DFT results

PET-MAD-S 1.6 (machine-learned potential) run on In2AlP2As (space group P3m1), -3% biaxial strain in the (0001) plane finished: atomic volume = 23.7 Å3/atom
GGA-PBEsol run on AlIn3N4 (space group P-43m), (001) plane strained biaxially by +2% finished: atomic volume = 14.2 Å3/atom